Calculated properties

Si: the Si(001) surface with 2 Sn and 2 H added, structure dc2063 / PBEsol / energy difference ΔE with respect to the starting configuration 0.41 eV